Calculated properties

crystal & system & functional & remark & result \\
\hline
gaseous CH3CH(CH3)NCHCHNH & 10 Pa in 100 Pa of N2 & unimolecular rate theory on PBE0-D3(BJ) & the same calculation in ωB97M-V missed its lab check on main-group rates; faster routes may be missing & log10 of the upper limit to the total single-step unimolecular decomposition rate in s⁻¹ at 100 °C -20.0; log10 of the upper limit to the total single-step unimolecular decomposition rate in s⁻¹ at 200 °C -11.7; log10 of the upper limit to the total single-step unimolecular decomposition rate in s⁻¹ at 300 °C -6.3; log10 of the upper limit to the total single-step unimolecular decomposition rate in s⁻¹ at 400 °C -2.5; temperature at which the upper bound on the total single-step unimolecular decomposition rate constant reaches 0.01 s⁻¹ 415 °C \\
gaseous Nb(N(CH3)2)5 & 10 Pa in 100 Pa of N2 & unimolecular rate theory on ωB97M-V//PBE0-D3(BJ) & this method missed its lab check on main-group rates & log10 of the upper limit to the total single-step unimolecular decomposition rate in s⁻¹ at 100 °C -5.1; log10 of the upper limit to the total single-step unimolecular decomposition rate in s⁻¹ at 200 °C -1.1; log10 of the upper limit to the total single-step unimolecular decomposition rate in s⁻¹ at 300 °C 2.0; log10 of the upper limit to the total single-step unimolecular decomposition rate in s⁻¹ at 400 °C 4.5; temperature at which the upper bound on the total single-step unimolecular decomposition rate constant reaches 0.01 s⁻¹ 175 °C \\
gaseous BH2I & 10 Pa in 100 Pa of N2 & unimolecular rate theory on ωB97M(2)//PBE0-D3(BJ) & the same calculation in ωB97M-V missed its lab check on main-group rates & log10 of the upper limit to the total single-step unimolecular decomposition rate in s⁻¹ at 100 °C -38.6; log10 of the upper limit to the total single-step unimolecular decomposition rate in s⁻¹ at 200 °C -28.0; log10 of the upper limit to the total single-step unimolecular decomposition rate in s⁻¹ at 300 °C -21.2; log10 of the upper limit to the total single-step unimolecular decomposition rate in s⁻¹ at 400 °C -16.4 \\
gaseous CF3CHCHC(CF3)O & 10 Pa in 100 Pa of N2 & unimolecular rate theory on ωB97M(2)//PBE0-D3(BJ) & the same calculation in ωB97M-V missed its lab check on main-group rates; faster routes may be missing & log10 of the upper limit to the total single-step unimolecular decomposition rate in s⁻¹ at 100 °C -26.4; log10 of the upper limit to the total single-step unimolecular decomposition rate in s⁻¹ at 200 °C -16.5; log10 of the upper limit to the total single-step unimolecular decomposition rate in s⁻¹ at 300 °C -10.0; log10 of the upper limit to the total single-step unimolecular decomposition rate in s⁻¹ at 400 °C -5.5; temperature at which the upper bound on the total single-step unimolecular decomposition rate constant reaches 0.01 s⁻¹ 505 °C \\